DFT results

Within PBEsol, substitutional Cu at the Ni site of the Σ5 (310)[001] symmetric tilt grain boundary in CsCl-type NiAl (one solute atom per 0.78 nm²) (remark: not checked against measurements) is found to have a lowest segregation energy, referenced to a substitutional site in bulk NiAl (negative values favour segregation) of -0.26 eV.